First-principles data

* β-Si₃N₄(0001) substrate with reactive-site densities of 6.0 NH₂/nm² and 6.0 NH/nm², reaction N-SiH2(NEt2)* + H → N-SiH2(NEtCHMe)* + H2 (hydrogen abstraction by a radical; following N-H* + SiH2(NEt2)2 → N-SiH2(NEt2)* + HNEt2; the grafted Si is bonded to one NH of the surface), periodic surface cell, 1.50 nm²: RPBE//r2SCAN+rVV10 (remark: not checked against measurements) adsorption energy of the reactant before it reacts (negative values mean binding) 0.02 eV, overall reaction energy, from separated reactants to separated products -0.74 eV, reaction energy ΔE, separated reactants → adsorbed products (before desorption) -0.73 eV, E_des (product) -0.01 eV
* YZn₅ [P6/mmm, #191], r2SCAN-relaxed structure: HSE06 ballistic conductance per unit area across the (0001) plane 0.497 ×10¹⁵ S/m², ballistic conductance per unit area across the (10-10) plane 0.490 ×10¹⁵ S/m², ballistic conductance per unit area across the (11-20) plane 0.511 ×10¹⁵ S/m², ballistic conductance per unit area across the (10-11) plane 0.554 ×10¹⁵ S/m²
* 2×1-reconstructed Si(100) slab with both atoms of every dimer singly H-terminated, C atom (bonded to 2 H, and to 2 Si of the surface) of intact adsorbed CH2, adsorbed at an areal density of 0.85/nm²: PBEsol ΔSCF on r2SCAN+rVV10 geometries (remark: not checked against measurements; at best metastable, as a reacted form is lower; a bond of the surface opens) C 1s core-level shift with respect to C bound to 4 H atoms in gaseous CH₄ -3.22 eV
* gas-phase dissociative electron attachment e⁻ + Hacnac → CH3NHC(CH2)CHC(O)CH3⁻ + H, parent molecule: 4-methylamino-3-penten-2-one: r2SCAN-D4//ωB97X-D3(BJ) (remark: not checked against measurements) reaction threshold energy from thermochemistry at 0 K 1.99 eV
* 4H-carborundum, Vac_Si–Fᵢ complex, 4H polytype, charge 0, spin 3/2, on the hexagonal site of Si, about Cs symmetry, nucleus: C with 4 Si at 1.87 to 1.90 Å, 2.87 Å from the atom with the most spin, mean of 2 alike: r2SCAN on HSE06 geometries (remark: a state with opposed spins is lower; not HSE06's ground state; in a test radical the isotropic part was over 25% off the all-electron value) A_iso(¹³C) 8.08 MHz, ¹³C anisotropic hyperfine parameter b (A∥ = a + 2b) 1.56 MHz
* WBr₄ on W(110): RPBE//rev-vdW-DF2 (remark: the same calculation in rev-vdW-DF2 missed its lab check; some starts fell apart, so it may be short-lived) adsorption energy (negative values indicate binding) -3.65 eV, formation energy w.r.t. W(s) + HBr(g) + H₂(g) -3.96 eV
* Hf in place of one Si atom in the top plane of the Si-terminated MnP-type RhSi(011) surface, axes b < a < c: BEEF-vdW on rescaled rev-vdW-DF2 geometries (remark: the same calculation in rev-vdW-DF2 missed its lab check on pure metals; reference state: a whole plane shifted sideways, so it may depend on the slab's size) E_seg (vs. equivalent site 4.2 Å deep, negative when this site is preferred) -0.75 eV
* bare CoSi2(111), ending in a Si-Co-Si trilayer, MoO2Cl2 adsorbed, 1.10 nm² cell: r2SCAN+rVV10 (remark: the adsorbed molecule has a nearly broken bond) shortest distance from the molecule's O to the surface's Si 1.67 Å, shortest distance from the molecule's Mo to the surface's Si 2.53 Å, shortest distance from the molecule's Cl to the surface's Si 2.15 Å, largest relative Mo–Cl bond length change (elongation) in the adsorbed molecule 24 %, net Bader charge on the adsorbed molecule -2.61 e